Computed values

PBE+U gives V₂OF₅ [P3₂, no. 145] a highest spin magnetic moment among all atomic sites of 1.850 μ_B. PBE+U predicts that NiIrO₄ [Cmmm, no. 65] has a highest spin magnetic moment among all atomic sites of 1.710 μ_B.